First-principles data

According to AM05, scandium replacing silver (Sc<sub>Ag</sub>) in L1₂-ordered Pt<sub>3</sub>Ag (1 in 8) has a DOS within ~0.4 eV of E<sub>F</sub> of 0.875 states/eV per atom.
At the r²SCAN+SOC level, monoclinic Sr<sub>3</sub>Mg<sub>2</sub>In<sub>9</sub> (space group C2/m, no. 12) shows a DOS within ~0.4 eV of E<sub>F</sub> of 0.367 states/eV per atom.